DFT-r2SCAN gives lanthanum monochloride (P63/mmc) an e-ph-limited resistivity at 300 K, minimised over current direction of 13.30 μΩ cm, a maximum-to-minimum directional resistivity ratio of 27.31, a Ziman resistivity ρe-ph at T = 77 K (r²SCAN) of 3.58 μΩ cm, a phonon-limited (1/ρ)(dρ/dT) at T = 300 K from r2SCAN of 0.351 % per K, a Drude momentum relaxation time at T = 300 K calculated with r²SCAN of 17.2 fs and an unscreened plasma frequency ωp from the r²SCAN functional of 3.81 eV.